Simulation summary

r2SCAN predicts that Gd2Rh5B4 (space group Fmmm, No. 69) has a B 2p electron count per atom (filled states) of 2.4 and a mean energy of the filled boron 2p states measured from the Fermi level of -4.34 eV.
r2SCAN predicts that ScFe2B6 (space group Immm, No. 71) has a Sc 3d electron count per atom (filled states) of 1.7, a mean energy of the filled scandium 3d states measured from the Fermi level of -3.50 eV, a Fe 3d electron count per atom (filled states) of 6.8, a mean energy of the filled iron 3d states measured from the Fermi level of -3.15 eV, a B 2p electron count per atom (filled states) of 2.6 and a mean energy of the filled boron 2p states measured from the Fermi level of -5.71 eV.